DFT results

## WO(C2H4)Cl3* dissociation into WOCl3* and C2H4* on W(110)
harmonic transition-state theory on RPBE//rev-vdW-DF2 results
remark: a bond is so stretched that an adsorbate may be little more than its pieces; the barrier may be far too high, as the path may not begin at the reactant's lowest pose; only an estimate, as no saddle converged
log10 of the forward rate constant in s⁻¹ at 200 °C: 6.7
log10 of the forward rate constant in s⁻¹ at 300 °C: 8.2
log10 of the forward rate constant in s⁻¹ at 400 °C: 9.3

## bare Rh(111), reaction MoF6 → MoF5* + F* (dissociative adsorption), 0.99 nm² cell
RPBE//r2SCAN+rVV10 results
remark: r2SCAN+rVV10 missed its lab check on barriers; its electronic state is in doubt; r2SCAN+rVV10's magnetism here may be an artefact
activation energy with respect to the adsorbed reactant: 1.14 eV
TS energy vs. separated reactants: 1.18 eV
reverse activation barrier E_a(rev): 0.08 eV
ΔE‡_overall, largest rise from any state to a subsequent one: 1.18 eV